First-principles data

r2SCAN+U run on Zn3MnFe8O16 (space group P-4m2) finished: formation energy from the elements = -1.74 eV per atom
HSEsol run on Cd₂Sn₂As₃P (space group C2) finished: formation energy from the elements = -0.17 eV per atom
r²SCAN run on NaTa₃O₈ (space group P2₁/m) finished: formation energy from the elements = -2.86 eV per atom
r2SCAN+rVV10 run on In₁₂Al₄O₂₄F (space group R3̄), no spin finished: formation energy from the elements = -2.18 eV per atom
r2SCAN+rVV10 run on Na2HgSnTe4 (space group I-4) finished: formation energy from the elements = -0.51 eV per atom
r2SCAN+rVV10 run on ordered Mg₀.₇₅Cd₀.₂₅Te (space group P4̄3m), no spin finished: formation energy from the elements = -0.90 eV per atom
r²SCAN run on Mn₅Co₆Si (space group Immm) finished: formation energy from the elements = -0.24 eV per atom
r2SCAN+rVV10 run on Rb₂Hg₃Se₄ (space group Ibam) finished: formation energy from the elements = -0.71 eV per atom
r2SCAN+rVV10 run on Bi₆TeO₁₂ (space group R3̄) finished: formation energy from the elements = -1.34 eV per atom
r2SCAN0 run on Ba15LuHf16O48 (space group Cm) finished: formation energy from the elements = -3.67 eV per atom
r²SCAN run on LaRh₂Sn (space group P6₃/mmc) finished: formation energy from the elements = -0.76 eV per atom
optB86b-vdW run on LiHgPS4 (space group I-4) finished: formation energy from the elements = -0.49 eV per atom
r²SCAN run on CrSb2 (space group Pnnm) finished: formation energy from the elements = -0.08 eV per atom
HSE06+D3 run on Pb₄SnTeS₄ (space group R3m) finished: formation energy from the elements = -0.53 eV per atom
r²SCAN run on Dy₂Rh₆B (space group Fm3̄m) finished: formation energy from the elements = -0.80 eV per atom
r2SCAN+rVV10 run on PdSbAs (space group P2₁3) finished: formation energy from the elements = -0.35 eV per atom
r2SCAN+rVV10 run on Magnéli phase V₆O₁₁ finished: formation energy from the elements = -2.72 eV per atom [measured: formation enthalpy = -4096.8 kJ/mol, or -2.4977 eV/atom (298 K)]
r²SCAN run on Sr₂PdGe₃ (space group Fmmm) finished: formation energy from the elements = -0.75 eV per atom
r²SCAN run on rock salt dysprosium phosphide finished: formation energy from the elements = -1.88 eV per atom
r²SCAN run on tetraindium triselenide (In₄Se₃) (space group Pnnm) finished: formation energy from the elements = -0.57 eV per atom
PBEsol run on jagüéite (Cu₂Pd₃Se₄) finished: formation energy from the elements = -0.26 eV per atom
r²SCAN run on Sc₃ZrO (space group P4/mmm) finished: formation energy from the elements = -1.18 eV per atom
r²SCAN run on Ti₃NbAl₂ (space group P3̄m1) finished: formation energy from the elements = -0.36 eV per atom
r²SCAN run on La₁₆MnO₁₆Se₃S₈ (space group Fmm2) finished: formation energy from the elements = -3.11 eV per atom